DFT results

Q: What does r²SCAN give for the (101) surface of CaFeC [P4/nmm] (12.6 Å film)?
A: The density of states within about 0.2 eV of the Fermi energy is 0.576 states/eV per atom.

Q: What does HSE give for a V_Se^{×} center in Ni2Se3 [R-3c] (30-atom cell, Ni-rich) (remark: doubtful: it includes the strain energy of another functional's geometry)?
A: The energy of formation is 0.30 eV.

Task: estimate the HSE result for Sr3CoPtO6 [R-3c] (remark: doubtful).
Answer: calculated largest spacing between adjacent energy levels near the Fermi level 3.740 eV

Task: estimate the PBEsol+DMFT result for Fe12PdPt3 [Im-3m].
Answer: calculated band gap Eg 0.00 eV

Task: estimate the BEEF-vdW result for a Ge_Bi center in Ba2Bi2O2Se3 [C2/m] (1 in 6) (remark: doubtful: it includes the strain energy of another functional's geometry).
Answer: substitution energy 0.76 eV

Q: What does HSE12s give for the (010) surface of PdAu2Sn4 [C2/m] (8.3 Å film)?
A: The work function φ is 4.42 eV.

Q: What does HSE give for the (110) surface of Sr2AgGa [P4/mmm] (5.4 Å film) (remark: doubtful)?
A: The density of states within about 0.2 eV of the Fermi energy is 0.296 states/eV per atom.

Q: What does GGA-PBEsol give for Sb substituting for Ge in Cs2GeP2 [Ibam] (1 in 6)?
A: The cell spin magnetic moment is 1 μB and the maximum local spin moment is 0.096 μB.

Q: What does GGA-PBEsol give for BaSr2IrO6 [C2/m]?
A: The maximum local spin moment is 1.489 μB.

Task: estimate the vdW-DF-C09 result for F substituting for O in IrO2 [Pa-3] (1 in 16).
Answer: density of states within about 0.4 eV of the Fermi energy 0.601 states/eV per atom

Q: What does GGA-PBEsol give for the (001) surface of orthorhombic perovskite YInO3 (10.9 Å film) (remark: doubtful: the cell isn't fully relaxed)?
A: The valence band maximum below the vacuum level is 5.68 eV.

Q: What does AM05 give for Nb3Ru3GeSi2 [P-62m]?
A: The density of states within about 0.4 eV of the Fermi energy is 0.724 states/eV per atom.